Calculated properties

ωB97M-V//r2SCAN+rVV10 run on methylated amorphous SiO2 with 2.8 × 10¹⁴ Si-CH3/cm² and 1.4 × 10¹⁴ OH/cm² (SiOCH model), reaction O-H* + SiH2I2 → O-SiH2I* + HI at a full inhibitor layer of (dimethylamino)trimethylsilane (bound by SiMe3(NMe2) + H* → SiC3H9* + C2H7N; 0.7 per nm²), supercell area of 1.45 nm² (remark: not checked against measurements; one patch of a glass that a learned potential made; the slab may have a lower form) finished: transition-state energy (relative to the separated reactants) = 0.78 eV, activation barrier (from the adsorbed state) = 1.42 eV, shift of the transition-state energy by the inhibitor (inhibited less uninhibited surface, each at its best site) = 0.52 eV, reaction energy (from the separated reactants to the adsorbed products) = -0.31 eV, reaction energy (from the separated reactants to the separated products) = 0.02 eV